Formula; Symmetry; Functional; Result; experimental value
Sr2TiSnO6; C2/m; hybrid DFT (HSE06); "high-frequency dielectric constant ε∞ 4.26; real part of the refractive index 2.06; birefringence Δn 0.011; sub-bandgap reflectance 0.120; αe 15.6 Å³ per formula unit"; -
lanthanum aluminum oxide (La2Al4O9); Pbam; hybrid DFT (HSE06); "high-frequency dielectric constant ε∞ 3.39; real part of the refractive index 1.84; birefringence Δn 0.067; sub-bandgap reflectance 0.087; αe 19.2 Å³ per formula unit"; -
Pb3(AsO4)2; P21/c; hybrid DFT (HSE06); "high-frequency dielectric constant ε∞ 4.14; real part of the refractive index 2.03; birefringence Δn 0.071; sub-bandgap reflectance 0.116; αe 24.4 Å³ per formula unit"; refractive index = 2.14 (at 589 nm)
K3Sc(PO4)2; P-3; DFT (r2SCAN); "high-frequency dielectric constant ε∞ 2.75; lattice contribution to the static dielectric constant 7.31; real part of the refractive index 1.66; birefringence Δn 0.050; sub-bandgap reflectance 0.061; αe 17.2 Å³ per formula unit"; -
La2CrSbO7; Imma; r2SCAN+U and HSE06; "high-frequency dielectric constant ε∞ 4.24; lattice contribution to the static dielectric constant 12.7; real part of the refractive index 2.06; birefringence Δn 0.046; sub-bandgap reflectance 0.120; αe 18.1 Å³ per formula unit"; -
Sn2O(SO4); P-421c; hybrid DFT (HSE06); "high-frequency dielectric constant ε∞ 3.41; real part of the refractive index 1.85; birefringence Δn 0.007; sub-bandgap reflectance 0.088; αe 14.4 Å³ per formula unit"; -
Na2Cu2(P2O7)F2; C2/c; hybrid DFT (HSE06); "high-frequency dielectric constant ε∞ 2.57; real part of the refractive index 1.60; birefringence Δn 0.041; sub-bandgap reflectance 0.054; αe 14.3 Å³ per formula unit"; -
Cu2SiS3; Imm2; DFT (r2SCAN); "high-frequency dielectric constant ε∞ 8.37; lattice contribution to the static dielectric constant 2.25; real part of the refractive index 2.89; birefringence Δn 0.032; sub-bandgap reflectance 0.236; αe 17.8 Å³ per formula unit"; -